Calculations on the dissociation of adsorbed CH2NH2 to adsorbed CH2 and NH2 on Si-terminated HfSi(210) (lattice constants b < c < a) with rev-vdW-DF2 (remark: this method missed its lab check) yield a reaction barrier measured from the adsorbed reactant of 0.98 eV.
Calculations on the gas-phase reaction CH3CH(CH3)NCHCHNC(CH2)CH3 → CH3C(CH2)NCHCHNC(CH3)CH3 + H with ωB97M(2)//PBE0-D3(BJ) (remark: not checked against measurements) yield a Δ_rH(298 K) of 330.3 kJ/mol.
Calculations on an O atom (neighbours Ga at 1.87 Å (which has 3 O), Zn at 2.04 Å (4 O), In at 2.18 Å (5 O), In at 2.29 Å (6 O); 3.25 Å from the defect) at an O vacancy (charge 0; the missing O was bonded to 1 In and 2 Ga; nearest metals Ga at 1.7 Å, In at 2.0 Å, Ga at 2.1 Å, Ga at 3.0 Å and Zn at 3.3 Å) in amorphous InGaZnO4 cooled from the melt at 270 K/ps (spectral broadening 1 eV, measured ZnO peak used as the energy calibration standard) with r²SCAN with a full core hole (remark: not checked against measurements; a learned potential made the glass) yield an oxygen K-edge photoabsorption cross section at peak 1 of 3 of 0.65 Mb, a peak absorption cross section at the oxygen K edge (2nd peak out of 3) of 0.91 Mb and an absolute height of the 3rd of 3 oxygen K-edge absorption peaks of 0.91 Mb.
With r²SCAN+rVV10//rev-vdW-DF2, we obtain for CH2CCH2 on the Al-terminated (100) surface of RuAl (remark: the same calculation in rev-vdW-DF2 missed its lab check on binding energies) a ΔG_ads (harmonic approximation, 200 °C, 10 Pa) of -0.41 eV, a ΔG_ads (harmonic approximation, 300 °C, 10 Pa) of -0.14 eV and a ΔG_ads (harmonic approximation, 400 °C, 10 Pa) of 0.12 eV.
With r²SCAN on r²SCAN+rVV10 geometries, we obtain for a surface Ni atom (bonded to H and 4 Si, and to B of the adsorbate; 0.3 Å above the adsorbate-free surface's top heavy atom; one of 2 alike) beside intact adsorbed B2H6 on bare NiSi(010), in the setting Pnma, whose b is the shortest axis (coverage 0.89 per nm²) (remark: the thin slab distorts; the surface is metastable, as it has a lower form; at best metastable, as a reacted form is lower; a bond of the surface opens) a ground-state QTAIM charge of Ni of -0.30 e, a Q_Bader of Ni (final state, incl. core-hole charge) of 0.05 e and a difference between the highest and lowest initial-state Ni 2p3/2 shifts of like atoms of 0.20 eV.
Calculations on an O atom (bonded to 2 In and 1 Ga at 1.87 to 2.09 Å) in amorphous ternary oxide containing indium and gallium in a mole ratio of 1 to 1 (undefected host, quenched structure no. 3) with LAK on r²SCAN geometries (remark: such values missed their lab check; a learned potential made the glass) yield a ¹⁷O NMR quadrupolar coupling parameter C_Q of 2.85 MHz.
Calculations on the reaction SiHCl3(g) → SiHCl2* + Cl* (dissociative adsorption) at the two atoms of one dimer (bare Si and bare Si) on otherwise H-covered Si0.5Ge0.5(001)-2×1 (2.46 nm² cell) with ωB97M-V//r²SCAN+rVV10 (remark: not checked against measurements; one random arrangement of the alloy) yield a reactant adsorption energy (negative if bound) of -0.52 eV and an overall reaction energy, from the separated reactants to the product of -2.61 eV.
Calculations on the gas-phase dissociative electron attachment e⁻ + SeCl(OEt) → SeCl⁻ + OEt with ωB97M-V//ωB97X-D3(BJ) (remark: not checked against measurements; a structure keeps a stray imaginary mode) yield a thermochemical reaction threshold ΔE(0 K) of -0.14 eV.
With PW6B95-D3(BJ)//ωB97X-D3(BJ), we obtain for the reactant complex of the gas-phase oxidative addition Rh(C2H4)(acac) + H2O → RhH(C2H4)(acac)(OH) (singlet; acac: acetylacetonate) (remark: not checked against measurements) a ΔH_298 with respect to the isolated reactants of -87.1 kJ/mol.
With ωB97X-D3(BJ), we obtain for gaseous OiPr (name: isopropoxyl radical) a smallest carbon-hydrogen bond distance of 1.090 Å, a longest bonded C–H distance of 1.102 Å, a smallest carbon-carbon bond distance of 1.526 Å, a longest C–C bond of 1.546 Å and a distance between bonded carbon and oxygen atoms of 1.374 Å.
Calculations on the elementary step Al(CH3)3Cl* → Al(CH3)3* + Cl* at the Al/Sc-terminated (111) surface of Al3Sc with harmonic transition-state theory on rev-vdW-DF2 (remark: this method missed its lab check on barriers; the path may rise further; only an estimate, as no saddle converged) yield a log₁₀(k_−1/s⁻¹), reverse step, per site with θ = 1 for each reacting adsorbate, T = 300 °C of 8.0.
Calculations on the surface reaction CNH(ads) → NH(ads) + C(ads) on the Si/Ti-terminated (131) face of C54-TiSi2 (lattice parameters a < b < c) with RPBE//rev-vdW-DF2 yield a reaction barrier measured from the adsorbed reactant of 1.30 eV.
Calculations on the reaction O-H* + SiH4 → O-SiH3* + H2 (first ligand exchange) on non-crystalline SiO2 with 4.1 surface OH per nm² (periodic surface cell, 1.45 nm²) with transition-state theory on rev-vdW-DF2//r²SCAN+rVV10 (remark: r2SCAN+rVV10 missed its lab check on barriers; one patch of a glass that a learned potential made) yield a log10 of the reaction rate per free site in s⁻¹ from the gas at 1 Torr and 100 °C of -12.5, a log10 of the reaction rate per free site in s⁻¹ from the gas at 1 Torr and 200 °C of -9.5, a log10 of the reaction rate per free site in s⁻¹ from the gas at 1 Torr and 300 °C of -7.4, a log10 of the reaction rate per free site in s⁻¹ from the gas at 1 Torr and 400 °C of -6.0, a log10 k (s⁻¹) for barrier crossing from the adsorbed state, 100 °C of -6.9 and a log10 k (s⁻¹) for barrier crossing from the adsorbed state, 200 °C of -3.2.
Calculations on the gas-phase reaction MoCl5 + cyclo[OSiH2OSiH2OSiH2] → Mo(OSiH2OSiH2OSiH2Cl)Cl4 (second reactant: a molecular model of a siloxane ring of three Si; surface modeled: silica) with PBE0-D3(BJ)//ωB97X-D3(BJ) (remark: not checked against measurements) yield a ΔH‡(298 K) relative to separated reactants on the doublet surface of 43.2 kJ/mol.
With PBEsol, we obtain for Cl on O's site next to a vacancy of O in MgO (space group Fm-3m) (in the lowest form on its migration path) (remark: a rival form or path lies close; not checked against measurements) a P_min (q = +1, E_F at VBM), lowest principal value of the elastic dipole tensor P_ij (P > 0 for expansion) of 13.4 eV, a P_2 (principal elastic dipole components ordered P_1 ≤ P_2 ≤ P_3, positive = expansive), q = +1, E_F = E_VBM of 16.4 eV and a highest principal component of the elastic dipole tensor, P_max (charge state +1, Fermi level at the valence band maximum, positive for expansion of the host) of 16.4 eV.
With HSE06 on r²SCAN geometries, we obtain for an In atom (bonded to 5 O; to 4 O without the defect; 3.78 Å from the defect) at interstitial H (charge +1; as a hydroxyl; nearest metals In at 2.5 Å, In at 2.7 Å, In at 2.7 Å, Zn at 2.8 Å and Zn at 2.9 Å) in amorphous In-Zn oxide (In:Zn = 1:1) (remark: such values missed their lab check, which had only other elements; a learned potential made the glass; includes a lasting rearrangement of the glass) a ¹¹⁵In NMR quadrupolar coupling parameter C_Q of -407 MHz.
Calculations on Cl atom elimination from TiCl(NH2)2 upon gas-phase electron capture to leave the Ti(NH2)2⁻ anion with CCSD(T)//ωB97X-D3(BJ) (remark: not checked against measurements; spin-contaminated) yield a thermochemical reaction threshold ΔE(0 K) of 4.62 eV.
With transition-state theory on optB88-vdW//r²SCAN+rVV10, we obtain for MoO2Cl2 adsorbed on a full inhibitor layer of trimethoxy(propyl)silane (bound by Si(nPr)(OMe)3 → SiC6H15O3* + ½ H2; 1.8 per nm²), less one molecule per cell, on bare Pt(111) (1.67 nm² cell) (remark: not checked against measurements; with estimated vibrations) an Arrhenius activation energy for molecular desorption (400 °C) of 1.49 eV, a log10 of the rate coefficient for molecular desorption in s⁻¹ at 250 °C of 3.0, a log10 of the rate coefficient for molecular desorption in s⁻¹ at 400 °C of 6.3 and a log10 of the rate coefficient for molecular desorption in s⁻¹ at 550 °C of 8.3.
With HSE06, we obtain for a substitutional rhodium impurity in Si-I (spin state with total moment 0 μB for defect charge +1 and 1 μB for defect charge 0) (remark: such values missed their lab check) a ΔE_rel at q = +1, initial geometry q = 0 of 0.18 eV, a HR factor, q = +1, starting at the q = 0 geometry of 11, an effective phonon energy ħΩ in charge state +1, along the +1/0 configuration coordinate of 16 meV, a ΔE_rel at q = 0, initial geometry q = +1 of 0.17 eV, a HR factor, q = 0, starting at the q = +1 geometry of 11 and an effective phonon energy ħΩ in charge state 0, along the +1/0 configuration coordinate of 16 meV.
Calculations on anatase TiO2 with 2 Er for Ti and 1 O vacancy in 16 formula units (lowest arrangement found, stress-free, space group P1) with PBEsol (remark: not checked against measurements; the anatase cell is probably only metastable) yield a lowest optical phonon frequency ω(Γ) for the 47-atom cell with no LO-TO correction of 53 1/cm and a Gamma-point frequency of the top optical branch (47-atom cell, nonanalytic term omitted) of 864 1/cm.
Calculations on BaTiO3 with the perovskite structure ((001) layer biaxially strained by -2%, P4mm space group, pseudocubic a axis no longer than b) with LDA (remark: not checked against measurements; the cell is polar, so this may be a frozen ferroelectric's response) yield a polarization P from ionic displacements and formal charges of 22.7 μC/cm2.
With LDA, we obtain for NaCl-type MgO with 6 Be substituted for Mg per 16 formula units (stress-free P1 structure, one SQS configuration, axes of the pseudocubic cell with a ≤ b ≤ c) (remark: the same calculation in PBEsol on the r2SCAN+rVV10 structure missed its lab check; the rock-salt cell is probably only metastable; the rock-salt cell is far from its ideal form) an electronic contribution to the permittivity along a of 3.11, an optical dielectric constant along the b axis of 3.09 and an optical dielectric constant along the c axis of 3.10.
With r2SCAN, we obtain for the V_Ti–O complex in SiTi (space group Pnma, orthorhombic) (1 Si and 2 Ti around the O atom, energy to form the vacancy counted, O2 gas as the O source, removed Ti placed in a pure Ti reservoir) (remark: not checked against measurements) an energy of solution ΔE_sol (ZPE not included) of 1.10 eV and a ZPE-corrected solution energy of 1.12 eV.
With HSE06, we obtain for Sb on Hf's site in HfZrO4 (space group Pc) (an ordered alloy, in its lowest form at each charge) (remark: not checked against measurements) a formation energy change ΔE_form at the VBM for defect charge -1 and a -1.5% hydrostatic change in cell volume of 196 meV, a formation energy change ΔE_form at the VBM for defect charge -1 and a +1.5% hydrostatic change in cell volume of -187 meV, a strain-induced shift in formation energy under -2% in-plane biaxial strain on (001), q = -1, E_F = E_VBM of 381 meV, a strain-induced shift in formation energy under +2% in-plane biaxial strain on (001), q = -1, E_F = E_VBM of -385 meV, a change in defect formation energy at -1% strain under uniaxial stress along [100], charge state -1, Fermi level at the VBM of 44 meV and a change in defect formation energy at +1% strain under uniaxial stress along [100], charge state -1, Fermi level at the VBM of -48 meV.